At the PBE level, CuAu-I-type NiMn(110) (12.3 Å thick) shows a surface energy of 1.74 J/m². According to SevenNet-l3i5 (machine-learned potential), Cs$_{2}$O(11-20) in R-3m (8.5 Å thick) has a surface energy of 0.18 J/m². According to PBE, ordered W$_{0.5}$Mo$_{0.5}$(010) in Cmmm (9.0 Å thick) has a surface energy of 3.06 J/m². At the PBEsol level, the (110) surface of CsCl-type MgPd in Pm-3m (4.5 Å film) shows a surface energy of 1.32 J/m².